DFT results

Crystal	Symmetry	Method	Theoretical band gap [eV]
cesium strontium chloride	Cm, monoclinic	GW (G₀W₀@PBE)	7.59